DFT results

r2SCAN+rVV10 gives Zr10Sn3Sb3 (P-62m, no. 189) an energy of formation of -0.74 eV per atom.